DFT results

DFT (PBEsol) run on Li1 O2 V1 (R-3m), (11-20) surface plane, 4.1 Å thin film finished: average DOS within approximately ±0.2 eV of the Fermi level = 0.225 states/eV per atom
PET-MAD-S 1.6 (machine-learned potential) run on Pt1 Sn2 Zn1 (P-3m1), (11-20) surface plane, 8.8 Å thin film finished: surface energy per unit area = 0.89 J/m^2
PET-MAD-S 1.6 (machine-learned potential) run on Pb4SnSe5 (I4/mmm), (100) surface, 6.6 Å film finished: surface energy per unit area = 0.56 J/m^2
DFT (r2SCAN) run on ordered Sn0.5Si0.5O2 (Pmn21) finished: calculated electronic band gap = 2.78 eV
DFT (PBEsol) run on MoSi2-type FeAl2, (110) surface plane, 8.4 Å thin film (remark: doubtful) finished: workfunction = 4.47 eV
DFT (PBEsol) run on ordered Ga0.4Al0.6P (Cm), neutral gallium vacancy (site 1 of 2), 30-atom host supercell (remark: doubtful: the moment doesn't fit the electron count, so bands are partly filled on this k-mesh) finished: cell spin magnetic moment = 1.375 μB, highest spin magnetic moment among all atomic sites = 0.192 μB
HSE06@PBE run on ordered Mg0.6Zn0.4O (C2/m), neutral magnesium antisite on the zinc site, 30-atom host supercell finished: calculated largest gap near E_F = 4.681 eV, calculated occupied-unoccupied gap = 4.681 eV
DFT (r2SCAN) run on Co1 Fe3 Ni1 Pd1 (Cm), (010) surface plane, 7.2 Å thin film finished: workfunction = 4.59 eV
DFT (r2SCAN) run on ordered Si0.5Sn0.5 (P63mc), (11-20) surface plane, slab thickness 4.2 Å, H-passivated finished: E_surf with the bulk solid and H2 molecules as reference states = 0.292 J/m^2
PBE+D2 run on Ge1 Si5 (P-3m1), neutral germanium antisite on the silicon site (site 1 of 5), Ge-rich case, periodic cell with 48 atoms (remark: doubtful: it includes the strain energy of another functional's geometry) finished: defect formation enthalpy ΔH_f = 0.02 eV
revTPSS run on ordered Sn0.5Ge0.25Si0.25O2 (P2/m), neutral tin antisite on the silicon site, 48-atom supercell, referenced to the pure elements (remark: doubtful: it includes the strain energy of another functional's geometry) finished: defect formation enthalpy ΔH_f = 2.59 eV
DFT (r2SCAN) run on Al1 Ti1 (P-3m1), (10-10) surface plane, 10.2 Å thin film finished: workfunction = 4.07 eV
DFT-LDA run on As1 Ga3 P2 (Imm2), (010) surface plane, 11.7 Å thin film finished: EA = 4.47 eV
vdW-DF-cx run on HgIn2, (100) film, about 9 Å thick, with Au for the outermost Hg finished: workfunction = 3.99 eV
PET-OMat-S (machine-learned potential) run on ordered Ga0.4Al0.6As0.8Sb0.2 (Cm), neutral arsenic vacancy (site 1 of 4), 30-atom supercell, referenced to the pure elements finished: defect formation enthalpy ΔH_f = 3.11 eV
revPBE run on ordered CoGa0.5Al0.5 (P4/mmm) finished: average DOS within approximately ±0.2 eV of the Fermi level = 0.502 states/eV per atom, mean magnitude of the group velocity on the Fermi surface = 2.559 10⁵ m/s
PET-MAD-S 1.6 (machine-learned potential) run on ordered Hf0.5Ti0.5N (P2/m), neutral titanium vacancy (site 2 of 2), 24-atom supercell, referenced to the pure elements finished: defect formation enthalpy ΔH_f = 2.36 eV
DFT (PBE) run on B2 FeRh (Pm-3m), (110) surface, 8.5 Å film finished: avg. NN distance r_NN = 2.561 Å, distance between the top and bottom atomic planes of the slab = 6.471 Å, shortest interatomic distance d_min = 2.516 Å
DFT (PBEsol) run on Pd1 Pt1 Si2 (Pmc21), (010) surface plane, 18.0 Å thin film finished: workfunction = 4.83 eV
PBE+D3(BJ) run on Ga2TeSe (P3m1), Zn substituting for Ga (site 7 of 8), 12.5% Zn finished: unit-cell parameter a = 3.923 Å, cell length c = 32.04 Å, avg. dopant–NN distance (4 neighbors) = 2.548 Å, atomic volume change ΔΩ/Ω_0 = -1.904 %
DFT (PBEsol) run on ordered AlAs0.75P0.25 (Pm-3m) finished: crystal density = 4.294 g/cm³, avg. NN distance r_NN = 2.600 Å, unit-cell parameter a = 5.200 Å, average distance between As and its 6 nearest neighbours = 2.600 Å, average distance between P and its 6 nearest neighbours = 2.600 Å
DFT (PBE) run on ordered In1.5Ga0.5O3 (R3), neutral gallium vacancy, 40-atom host supercell finished: cell spin magnetic moment = 2.999 μB, highest spin magnetic moment among all atomic sites = 0.330 μB
DFT (PBEsol) run on Sr2Pt5Cd5 (Amm2), neutral Cd vacancy (next to 2 Cd and 6 Pt), 36-atom cell finished: average nearest-neighbor outward relaxation at the defect site = -0.090 Å, maximum host-atom displacement Δr_max = 0.285 Å
r²SCAN+rVV10 run on C6 Si5 Sn1 (P3m1), neutral carbon vacancy (site 3 of 6), 48-atom supercell, referenced to the pure elements (remark: doubtful: it includes the strain energy of another functional's geometry) finished: defect formation enthalpy ΔH_f = 4.48 eV